Calculated properties

Task: estimate the HSE result for H_i near the a-La₂O₃/a-HfO₂ interface (5.3 Å into the amorphous La2O3 from interface 2, bonded to 1 La + 1 O at charge +1, bonded to 3 La at charge -1, Fermi level at the VBM of amorphous La2O3, against H2 molecules) (remark: one site in one model; not checked against measurements).
Answer: formation energy (q = +1) -3.10 eV

Task: estimate the HISS result for O at an interstitial site in amorphous In-Ga oxide (In:Ga = 1:1 at. ratio) (at a site where it rests at charge 0 as a peroxide ion, with O bonded to In at 2.17 Å, In at 2.19 Å, and O bonded to Ga at 1.96 Å, Ga at 2.20 Å, In at 2.29 Å, Fermi level at the conduction band minimum, against ½O2) (remark: a learned potential made the glass; not checked against measurements, and a related check on crystals missed; one site in one model; includes a lasting rearrangement of the glass).
Answer: defect formation energy, q = -2 -1.68 eV

Task: estimate the optB88-vdW//rev-vdW-DF2 result for CH₃C(O)CHC(CH₂)O(ads) on Ni₂Al₃(101̄1) with Al termination (remark: the same calculation in rev-vdW-DF2 missed its lab check).
Answer: E_form (ref. CH₄(g), H₂O(g), H₂(g)) 1.56 eV

Q: What does RPBE//rev-vdW-DF2 give for CH3CH(CH3)N adsorbed on Al-terminated NiAl(100) (remark: the same calculation in rev-vdW-DF2 missed its lab check)?
A: The E_form (ref. CH₄(g), NH₃(g), H₂(g)) is 2.12 eV.

Task: estimate the HSE result for Cl interstitial in 2:1:2 (In:Ga:Zn) amorphous In-Ga-Zn oxide (at a site where it rests at charge -1 as a chloride ion, with Cl bonded to Zn at 2.36 Å, Zn at 2.46 Å, In at 2.64 Å, Fermi level at the conduction band minimum, against ½Cl2) (remark: a learned potential made the glass; not checked against measurements; one site in one model).
Answer: defect formation energy, q = -1 -0.24 eV

Q: What does rev-vdW-DF2 give for SiC(CH3)(NCH3)2 adsorbed on Ni(111) (remark: this method missed its lab check; some starts fell apart, so it may be short-lived)?
A: The formation energy w.r.t. CH₄(g) + NH₃(g) + SiH₄(g) + H₂(g) is 3.90 eV.

Q: What does RPBE//rev-vdW-DF2 give for atomic hydrogen on the aluminum/scandium-terminated Al₃Sc(111) surface precovered with iodine at 5.2 atoms/nm² (1.16 nm² cell) (remark: the same calculation in rev-vdW-DF2 missed its lab check on clean surfaces)?
A: The energy of formation from H₂(g) is -0.17 eV and the change in adsorption energy relative to the clean surface (positive = weaker binding) is 0.13 eV.

Q: What does DD-PBE0 give for a substitutional H on an O site in amorphous gallium tin oxide (Ga/Sn = 1/1) (mean over sites, Fermi level at the conduction band minimum, against ½O2 and ½H2) (remark: a learned potential made the glass; not checked against measurements)?
A: The defect formation energy, q = +1 is 3.71 eV.

Q: What does RPBE//rev-vdW-DF2 give for Rh(EtCp) adsorbed on Rh(100) (remark: the same calculation in rev-vdW-DF2 missed its lab check)?
A: The formation energy (reference species: Rh(s), CH₄(g), H₂(g)) is 7.19 eV.

Task: estimate the HISS result for Cl at an interstitial site in amorphous In-Ga oxide (In:Ga = 1:5 at. ratio) (at a site where it rests at charge -1 as a chloride ion, with Cl bonded to In at 2.57 Å, In at 2.94 Å, Fermi level at the conduction band minimum, against ½Cl2) (remark: a learned potential made the glass; not checked against measurements; one site in one model; includes a lasting rearrangement of the glass).
Answer: defect formation energy, q = -1 -1.79 eV

Task: estimate the HSE result for a Si vacancy near the interface of SiO2 on Si0.75Ge0.25(110) strained to Si (8.5 Å into the Si0.75Ge0.25 from interface 2, at a site bonded to 1 Ge + 3 Si, Fermi level at the VBM of Si0.75Ge0.25, against Si) (remark: one site in one model; a nearby site is lower; a lower state of another sort isn't counted; not checked against measurements).
Answer: formation energy (q = +1) 3.89 eV, formation energy (q = 0) 3.62 eV and formation energy (q = -2) 5.01 eV

Task: estimate the HSE result for Hf_In defect near the interface between amorphous HfO₂ and the amorphous In₃GaZn₂O₈ beneath it (2.4 Å into the amorphous In3GaZn2O8 from interface 1, at a site bonded to 6 O, Fermi level at the VBM of amorphous In3GaZn2O8, against hcp Hf and tetragonal In) (remark: one site in one model; a hybrid's energy for a metal is a doubtful reference; not checked against measurements).
Answer: formation energy (q = +1) -8.00 eV